## bare Si(100), with buckled dimers (p(2×2)), C atom (bonded to 2 O, and to Si of the surface) of intact adsorbed CO2, coverage 0.85 per nm²
r2SCAN ΔSCF on r2SCAN+rVV10 geometries results
remark: not checked against measurements
initial-state part of the C 1s shift (relative to C bonded to 2 O in gaseous CO2): -1.30 eV